Simulation summary

Q: What does r2SCAN+rVV10 give for C2H3F2NO in P21/c?
A: The elastic constant (C11) is 66.7 GPa, the elastic constant (C12) is 9.2 GPa, the elastic constant (C13) is 9.7 GPa, the elastic constant (C22) is 24.6 GPa, the elastic constant (C23) is 12.9 GPa and the elastic constant (C33) is 28.1 GPa.

Task: estimate the r2SCAN+U result for Mg4VO5 in I4/m.
Answer: elastic constant (C11) 338 GPa, elastic constant (C12) 86.9 GPa, elastic constant (C13) 87.2 GPa, elastic constant (C33) 337 GPa, elastic constant (C44) 132 GPa and elastic constant (C66) 129 GPa

Q: What does r2SCAN meta-GGA give for Ca2RhIrO6 in C2/m?
A: The elastic constant (C46) is 9.9 GPa.

Task: estimate the r2SCAN meta-GGA result for Ca3NiPd in P21/m.
Answer: elastic constant (C44) 25.3 GPa, elastic constant (C55) 16.2 GPa, elastic constant (C66) 23.7 GPa, elastic constant (C15) -2.7 GPa, elastic constant (C25) 6.0 GPa and elastic constant (C35) -8.4 GPa

Q: What does r2SCAN meta-GGA give for TiTa3Mn8 in P3m1?
A: The elastic constant (C11) is 251 GPa, the elastic constant (C12) is 11.5 GPa, the elastic constant (C13) is 38.1 GPa, the elastic constant (C33) is 285 GPa, the elastic constant (C44) is 104 GPa and the elastic constant (C14) is 0.4 GPa.

Task: estimate the r2SCAN+U result for Sr2MnWO6 in P21/c.
Answer: elastic constant (C11) 227 GPa, elastic constant (C12) 96.6 GPa, elastic constant (C13) 109 GPa, elastic constant (C22) 208 GPa, elastic constant (C23) 95.6 GPa and elastic constant (C33) 218 GPa

Task: estimate the r2SCAN+rVV10 result for CrTeSe4 in C2/m.
Answer: elastic constant (C11) 41.5 GPa, elastic constant (C12) 14.2 GPa, elastic constant (C13) 32.1 GPa, elastic constant (C22) 112 GPa, elastic constant (C23) 29.4 GPa and elastic constant (C33) 87.1 GPa

Task: estimate the r2SCAN meta-GGA result for Ni5Zn4 in I4/mmm.
Answer: elastic constant (C11) 275 GPa, elastic constant (C12) 69.9 GPa, elastic constant (C13) 133 GPa, elastic constant (C33) 225 GPa, elastic constant (C44) 102 GPa and elastic constant (C66) 27.0 GPa

Q: What does r2SCAN meta-GGA give for In3Ga2Bi in Pn-3m (remark: elastically unstable)?
A: The elastic constant (C11) is 56.7 GPa, the elastic constant (C12) is 36.7 GPa and the elastic constant (C44) is -5.7 GPa.

Q: What does r2SCAN+rVV10 give for Bi(NO3)(SeO3) in C2/c?
A: The elastic constant (C11) is 59.6 GPa, the elastic constant (C12) is 19.7 GPa, the elastic constant (C13) is 24.6 GPa, the elastic constant (C22) is 89.9 GPa, the elastic constant (C23) is 19.2 GPa and the elastic constant (C33) is 84.8 GPa.

Task: estimate the r2SCAN meta-GGA result for Zr3IrGa5 in P-62m.
Answer: elastic constant (C11) 219 GPa, elastic constant (C12) 85.2 GPa, elastic constant (C13) 101 GPa, elastic constant (C33) 232 GPa and elastic constant (C44) 108 GPa

Task: estimate the r2SCAN meta-GGA result for C49 HfSi2.
Answer: elastic constant (C11) 258 GPa, elastic constant (C12) 78.4 GPa, elastic constant (C13) 97.4 GPa, elastic constant (C22) 190 GPa, elastic constant (C23) 74.4 GPa and elastic constant (C33) 301 GPa